Simulation summary

Crystal & Symmetry & Case & Functional & Remark & Result \\
\hline
IGZO (InGaZnO4) & P2/m & silicon–zinc complex (SiGa–ZnGa), cation-ordered structure, lowest-energy configuration for each charge state & HSE06 hybrid DFT & not checked against measurements & (+/0) thermodynamic transition level above the valence band edge 0.33 eV; pressure coefficient of the (+1/0) transition level relative to the valence band maximum -20 meV/GPa; ∂(E_CBM − ε(+1/0))/∂P 43 meV/GPa \\
α-quartz silica & - & carbon–fluorine complex (CSi–FO), global-minimum configuration found for each charge state & HSE06 hybrid DFT & the supercell may bias an open shell's anisotropy; depends on the cell's size; its two charges lie on unlike sites or axes; not checked against measurements & defect level E(0/-1) − Ev, hydrostatic strain with ΔV/V₀ = -1.5% 6.577 eV; defect level E(0/-1) − Ev, hydrostatic strain with ΔV/V₀ = +1.5% 6.779 eV; Fermi level above EV at which the stable charge state changes between 0 and -1, with -2% biaxial strain in the (001) plane 6.422 eV; ε(0/-1) − E_VBM for the lowest-energy orientation under [100] uniaxial stress at -1% strain 6.574 eV; ε(0/-1) − E_VBM for the lowest-energy orientation under [100] uniaxial stress at +1% strain 6.690 eV \\